{"formula": "MgCd2Zn4Te7", "sg": "R3m", "case": "neutral O interstitial, 42-atom cell, from the pure elements", "xc": "r2SCAN", "formation enthalpy [eV]": -0.50}